Computed values

Formula	Symmetry	Method	Result
AgCuF4	P2_1/c	Boltzmann equation in r²SCAN+U	share of the lattice thermal conductivity that is tunnelling between modes at 300 K by the Boltzmann equation in r2SCAN+U 18.58 %; mean width of the phonons, as a share of their frequency, at 300 K by the Boltzmann equation in r2SCAN+U 4.79 %
GdCu6O8Cl	Fm-3m	Boltzmann equation in r²SCAN+U	share of the lattice thermal conductivity that is tunnelling between modes at 300 K by the Boltzmann equation in r2SCAN+U 3.18 %; mean width of the phonons, as a share of their frequency, in r2SCAN+U at 300 K 2.6 %
CaCuV2O7	P2/c	Boltzmann equation in r²SCAN+U	share of the lattice thermal conductivity that is tunnelling between modes at 300 K by the Boltzmann equation in r2SCAN+U 53.77 %; mean width of the phonons, as a share of their frequency, at 300 K by the Boltzmann equation in r2SCAN+U 4.46 %
rhombohedral CuFeO2	-	Boltzmann equation in r²SCAN+U	share of the lattice thermal conductivity that is tunnelling between modes at 300 K by the Boltzmann equation in r2SCAN+U 1.00 %; mean width of the phonons, as a share of their frequency, in r2SCAN+U at 300 K 2.0 %